Calculated properties

amorphous SiO2 with 4.1 OH per nm², N,N-dimethylaniline adsorbed, 1.45 nm² cell
functional: optB88-vdW//r2SCAN+rVV10
remark: not checked against measurements; one patch of a glass that a learned potential made; the slab has a lower form
molecular ΔE_ads (negative for binding): -1.33 eV